Calculated properties

Li2Ni4TiO8 in No. 2; r²SCAN; volume: 9 Å³/atom
La2GaI2 in R-3m; r2SCAN+D3; calculated band gap: 0.0 eV
caesium platinide (Cs2Pt) in No. 194; HSE06; volume: 40 Å³/atom
WReB4 in No. 187; r²SCAN; volume: 9 Å³/atom
VZn3Ga3 in R-3m; r²SCAN; volume: 16 Å³/atom
InSiSe3 in No. 148, orbitals: In Se Si; r2SCAN+rVV10; share of Si p at the top of a free layer's filled states: 0.0 %; share of In s at the bottom of a free layer's empty states: 35 %; share of In p at the bottom of a free layer's empty states: 0.0 %; share of Se s at the bottom of a free layer's empty states: 11 %; share of Se p at the bottom of a free layer's empty states: 35 %; share of Si s at the bottom of a free layer's empty states: 12 %
AgCoF3 in No. 167; r2SCAN+U; calculated least direct gap: 2.11 eV
Ba2ReTcO6 in No. 123; r²SCAN; net magnetic moment: 0.0 μB/atom
Ta3VC3 in No. 160; r²SCAN; density: 12.76 g/cm³; energy above competing phases: 38 meV/atom; cohesive energy: 8.00 eV/atom; states at Fermi level: 0.29 per eV per atom
K3Li3P2 in No. 166; LAK; net magnetic moment: 0.0 μB/atom
CsKPa2Se6 in No. 155; r2SCAN+rVV10; formation energy: -1.6 eV/atom
CsAu3TiS4 in No. 215; HSE06; calculated least direct gap: 1.99 eV
Ag3NbSe3S in No. 160; r2SCAN+rVV10; lesser of the donor's d share of the valence edge and the acceptor's d share of the conduction edge: 25 %
RaBaHf2O6 in No. 225; r²SCAN; formation energy: -3.6 eV/atom
Zr4Os5Si3 in No. 38; PBE; net magnetic moment: 0.0 μB/atom
Hf5CoIn3 in No. 107; r²SCAN; volume: 20 Å³/atom
ZnMnF4 in No. 109; r2SCAN+U+rVV10; formation energy: -2.8 eV/atom
Tl6Ca2O5 in No. 12; r2SCAN+rVV10; density: 9.04 g/cm³; cohesive energy: 3.99 eV/atom
Sr2ReTcO6 in No. 225; r²SCAN; volume: 12 Å³/atom
Si2O3F2 in No. 122; r²SCAN; formation energy: -3.1 eV/atom
double perovskite Rb2LiYBr6; r²SCAN; net magnetic moment: 0.0 μB/atom
MgTi2N in No. 164; r²SCAN; volume: 15 Å³/atom
Li5Ni13O18 in No. 12; r2SCAN+U; volume: 9 Å³/atom
Co2BeSi in No. 225, double counting: fixed, kelvin: 600; PBEsol+DMFT at 600 K with a fixed double counting, paramagnetic; paramagnet's gap by DMFT: 0.0 eV; mass enhancement by DMFT: 1.3; electronic heat capacity coefficient γ by DMFT, per formula unit: 4.1 mJ/(mol K²); paramagnet's largest lasting local moment along one axis by DMFT: 0.1 μB; largest instantaneous local moment along one axis by DMFT: 1.29 μB